Calculated properties

PET-OMat-S (machine-learned potential) gives CdMgF4 (space group Cmmm) a shear modulus (Hill average) of 30.17 GPa, a Young's modulus (Hill average) of 80.83 GPa, a Poisson's ratio (Hill average) of 0.340, a longitudinal speed of sound in a polycrystal of 5.382 km/s, a transverse speed of sound in a polycrystal of 2.651 km/s and an elastic Debye temperature of 370.2 K.